## La3Sn4Ge2 (No. 12)
LDA results
volume: 26.3 Å3/atom

## PtPd2Au (No. 123), +2% biaxial strain in the (001) plane
r2SCAN+SOC results
volume: 15.7 Å3/atom